We ran r²SCAN + spin-orbit coupling on monoclinic AlNb(PO4)2(SO4) (Cc) and found that its spin-orbit-induced spin splitting in the valence band is 0.00 meV and its spin splitting of the conduction band is 0.00 meV.
We ran r²SCAN on cubic intermetallic MoZn7 (Fm-3m) and found that its bulk elastic modulus is 118 GPa.
When Y6Ni2Cu (Immm) is calculated with r²SCAN, the plasma energy ħω_p is 1.66 eV, the Fermi velocity vF (rms) is 1.75 ×10⁵ m/s, the ρ0 × λ is 34.9 ×10⁻¹⁶ Ω m², the lowest free-carrier plasma energy is 1.20 eV, the largest intraband plasma frequency is 1.87 eV and the product of bulk resistivity and mean free path (ρ0λ) along the optimal axis is 28.6 ×10⁻¹⁶ Ω m².
We ran r²SCAN+rVV10 on monoclinic C3H10Br3NSn (P21) and found that its N 2p orbital occupancy per atom is 2.7, its occupied N 2p band centre relative to the VBM is -7.30 eV, its H 1s orbital occupancy per atom is 0.6, its occupied H 1s band centre relative to the VBM is -5.74 eV, its Sn 5s orbital occupancy per atom is 1.9 and its occupied Sn 5s band centre relative to the VBM is -5.08 eV.
We ran r²SCAN+rVV10 on monoclinic In3HfBr7 (indium hafnium bromide) (Cm) and found that its In 5s orbital occupancy per atom is 1.9, its occupied In 5s band centre relative to the VBM is -2.78 eV, its In 5p orbital occupancy per atom is 0.9, its Hf 5d orbital occupancy per atom is 2.5, its Br 4p orbital occupancy per atom is 5.3 and its occupied Br 4p band centre relative to the VBM is -2.96 eV.
We ran r²SCAN on monoclinic Na2Sc2RuO6 (sodium scandium ruthenium oxide) (C2/m) and found that its effective hole mass along a direction tilted 11° from the normal to the a–b plane is 20 m_e and its effective mass of holes in the b direction is 20 m_e.
We ran r²SCAN on monoclinic Li2MnPtO6 (lithium manganese platinum oxide) (C2) and found that its plasma energy ħω_p is 0.67 eV, its Fermi velocity vF (rms) is 0.95 ×10⁵ m/s, its ρ0 × λ is 108 ×10⁻¹⁶ Ω m², its lowest free-carrier plasma energy is 0.52 eV, its largest intraband plasma frequency is 0.85 eV and its product of bulk resistivity and mean free path (ρ0λ) along the optimal axis is 68.3 ×10⁻¹⁶ Ω m².
When triclinic C20H18N2O8 (P-1) is calculated with r²SCAN+rVV10 shifted to the HSE06 gap, the refractive index n at 64° from [100] (λ = 589 nm) is 1.49, the refractive index n at 26° from [100] (λ = 589 nm) is 1.83 and the refractive index at 29° from [001] at a wavelength of 589 nm is 2.27.
We ran r²SCAN+U on PaMo5O16 (P2) and found that its total magnetic moment per atom is 0.0 μB per atom.
We ran r²SCAN on monoclinic KReBr6 (potassium rhenium bromide) (C2/c) and found that its TC is 133 K, its mean-field ordering temperature is 200 K, its Weiss constant θ is 200 K and its magnon bandwidth W is 107 meV.
When monoclinic YCuSi2 (yttrium copper silicide) (P21/m) is calculated with r²SCAN, the atomic volume is 17 Å³/atom.
When monoclinic K2Ni2NpS4 (potassium nickel neptunium sulfide) (C2/m) is calculated with r²SCAN shifted to the HSE06 gap, the theoretical absorption edge offset above Eg is 0.18 eV, the photon energy at which the direct absorption coefficient reaches 10 μm⁻¹ is 1.95 eV and the ideal solar cell efficiency for a 0.5 μm thick absorber with direct absorption only is 22.4 %.